DFT results

We ran r2SCAN+rVV10 on BaHgTe$_{2}$ [Pa$\bar{3}$] and found that its magnetic moment per atom is 0.0 μ_B/atom.